Computed values

MACE-MPA-0 (machine-learned potential) run on Sc3CoPt2 (space group P4/mmm) finished: bulk modulus = 132 GPa
PBEsol run on MnNi5In4 (space group P4/mmm) finished: net magnetic moment μ = 0.40 μ_B/atom
r²SCAN+rVV10 run on Nb2MoReSe8 (space group P3m1), (0001)-plane biaxial strain: -1% finished: average volume per atom = 21.1 Å^3/atom
HSE06+D3 run on C2F4 (perfluoroethylene) (space group P2_1/c), under 2 GPa pressure finished: average volume per atom = 11.4 Å^3/atom
r2SCAN run on Mg2AlO4 (space group I4/mmm) finished: length of lattice vector a = 3.630 Å, lattice parameter c = 10.43 Å, mass per unit volume = 3.373 g cm⁻³, avg. NN distance rNN = 1.856 Å
LDA (VWN) run on GdZrSb (space group I4/mmm) finished: electronic DOS in a window of about ±0.2 eV centered on the Fermi energy = 1.080 states/eV per atom, spin polarization P close to the Fermi level = -30.36 %, largest local magnetic moment (spin contribution) = 7.064 Bohr magnetons
MACE-MPA-0 (machine-learned potential) run on HfNbCS (space group P6_3mc) finished: ΔE relative to the P-6m2 configuration = -9.875 meV atom⁻¹
PBEsol run on BaSrAg2AsSb (space group Imm2) finished: formation energy = -0.77 eV/atom
WC run on Li2CuAsS4 (space group I-42m) finished: calculated min. direct gap = 1.068 eV
r²SCAN+rVV10 run on Ca2Ni3CuSnSi (space group P3m1) finished: electronic DOS in a window of about ±0.2 eV centered on the Fermi energy = 0.508 states/eV per atom
PBEsol run on Sr2CoH5 (space group I4mm) (remark: doubtful) finished: conduction-band effective mass = 0.93 m0
SCAN run on PtAlIn (space group P4/nmm), +2.25% strain applied along the [100] axis finished: calculated band gap = 0.00 eV
PET-MAD-S 1.6 (machine-learned potential) run on PbCdSe2 (space group P3m1) finished: minimum optical phonon frequency ω_min at the Γ point (imaginary modes negative) = -28.61 cm⁻¹
HSE06 run on Al5N3Sb2 (space group I4/mmm) (remark: doubtful) finished: electronic DOS in a window of about ±0.2 eV centered on the Fermi energy = 0.183 states/eV per atom
SevenNet-0 (machine-learned potential) run on RbPtO6I (space group P312) finished: average volume per atom = 17.3 Å^3/atom
HSE06 run on TlSe-type InGaSe2, under 0.5 GPa pressure finished: average volume per atom = 25.8 Å^3/atom